{"formula": "Nb₃VTe₈", "sg": "R-3m, no. 166", "xc": "r2SCAN+rVV10", "E_f [eV atom⁻¹]": -0.50}
{"formula": "LiMn(SO₄)(OH)", "sg": "P2₁/c, no. 14", "xc": "r2SCAN+U", "average manganese spin moment with its induced spin polarisation included [μB]": 5}